Simulation summary

calcium tungsten oxide (space group I41/amd, No. 141) by LAK (remark: doubtful: it includes the strain energy of another functional's geometry) => relative total energy (I41/a phase taken as zero) 59.75 meV per atom